First-principles data

Formula, Space group, Method, Shear sound speed (polycrystalline) [km s⁻¹], Θ_D (elastic) [K]
K3TaS2Se2, Fmm2, PBEsol, 1.377, 147.6